{"compound": "Ag2CuSbS4(111)", "space_group": "I-42m, no. 121", "method": "r2SCAN", "surface energy γ [J m-2]": 0.3}
{"compound": "Mg4HfTi5O16(010)", "space_group": "Cm, no. 8", "method": "r2SCAN", "surface energy γ [J m-2]": 1.4}
{"compound": "MgZnS2", "space_group": "Pna21", "system": "(210) surface", "method": "r2SCAN", "surface energy γ [J m-2]": 0.6}
{"compound": "In2Ti5N3", "space_group": "R-3m", "system": "(10-11) surface", "method": "PBEsol", "surface energy γ [J m-2]": 1.8}
{"compound": "TaVB4", "space_group": "P6/mmm", "system": "(11-24) surface", "method": "r2SCAN+rVV10", "surface energy γ [J m-2]": 2.5}
{"compound": "ZrNbO4(40-1)", "space_group": "C2/m, no. 12", "method": "r2SCAN", "surface energy γ [J m-2]": 1.0}
{"compound": "K3In2Te4(100)", "space_group": "P-1, no. 2", "method": "r2SCAN", "surface energy γ [J m-2]": 0.1}
{"compound": "AgZnGaTe3", "space_group": "C222", "system": "(201) surface", "method": "r2SCAN+rVV10", "surface energy γ [J m-2]": 0.5}
{"compound": "ZrAuAl(20-23)", "space_group": "P63mc, no. 186", "method": "r2SCAN", "surface energy γ [J m-2]": 1.8}
{"compound": "Zr5Ge4(21-31)", "space_group": "P63/mcm, no. 193", "method": "r2SCAN", "surface energy γ [J m-2]": 1.8}
{"compound": "CoNi3Ge8(111)", "space_group": "Pm-3m, no. 221", "system": "no spin", "method": "RPBE", "surface energy γ [J m-2]": 0.6}
{"compound": "CsKSnBi", "space_group": "Pbcm", "system": "(100) surface", "method": "r2SCAN+rVV10", "surface energy γ [J m-2]": 0.3}
{"compound": "μ-Mo6Co7(10-11)", "method": "r2SCAN", "surface energy γ [J m-2]": 3.0}
{"compound": "Ti3NbAl2C2(01-11)", "space_group": "P3m1, no. 156", "method": "PBEsol", "surface energy γ [J m-2]": 2.4}
{"compound": "CaPtGe(201)", "space_group": "Pnma, no. 62", "method": "r2SCAN", "surface energy γ [J m-2]": 1.0}
{"compound": "Cd2Sb2O7", "space_group": "Fd-3m", "system": "(110) surface", "method": "r2SCAN", "remark": "may be polar", "surface energy γ [J m-2]": 1.8}
{"compound": "NaHf3N4", "space_group": "C2/m", "system": "(001) surface", "method": "r2SCAN", "surface energy γ [J m-2]": 1.6}
{"compound": "Ho4Pd3AgAs4(101)", "space_group": "Pm, no. 6", "method": "r2SCAN", "surface energy γ [J m-2]": 1.2}
{"compound": "CaSbF5", "space_group": "Cmcm", "system": "(110) surface", "method": "r2SCAN+rVV10", "surface energy γ [J m-2]": 0.4}
{"compound": "ScMn4Al8", "space_group": "I4/mmm", "system": "(100) surface", "method": "r2SCAN", "surface energy γ [J m-2]": 1.6}
{"compound": "ThNb2N4(130)", "space_group": "Cmcm, no. 63", "method": "r2SCAN", "surface energy γ [J m-2]": 1.2}
{"compound": "Ba2BiInO6(100)", "space_group": "Fm-3m, no. 225", "method": "r2SCAN", "surface energy γ [J m-2]": 1.1}
{"compound": "Ba4VN4(111)", "space_group": "P-1, no. 2", "method": "r2SCAN", "surface energy γ [J m-2]": 0.5}
{"compound": "Nb2S(001)", "space_group": "C2/m, no. 12", "method": "r2SCAN+rVV10", "surface energy γ [J m-2]": 1.1}
{"compound": "PbSn7(100)", "space_group": "P-43m, no. 215", "method": "r2SCAN", "surface energy γ [J m-2]": 0.6}
{"compound": "Mg4PdGa", "space_group": "I422", "system": "(110) surface", "method": "r2SCAN", "surface energy γ [J m-2]": 0.9}
{"compound": "HfNb2Mo(331)", "space_group": "Fm-3m, no. 225", "method": "r2SCAN", "surface energy γ [J m-2]": 2.3}
{"compound": "InHf3N2(0001)", "space_group": "P63/mmc, no. 194", "method": "LDA", "surface energy γ [J m-2]": 2.0}
{"compound": "TcFe12(10-11)", "space_group": "R-3, no. 148", "method": "r2SCAN", "surface energy γ [J m-2]": 2.7}
{"compound": "Cu7Au(110)", "space_group": "Fm-3m, no. 225", "method": "r2SCAN", "surface energy γ [J m-2]": 1.6}
{"compound": "BaPd4B", "space_group": "Pnma", "system": "(015) surface", "method": "r2SCAN", "surface energy γ [J m-2]": 1.1}
{"compound": "Cs3InAs2(010)", "space_group": "Ibam, no. 72", "method": "r2SCAN+rVV10", "surface energy γ [J m-2]": 0.2}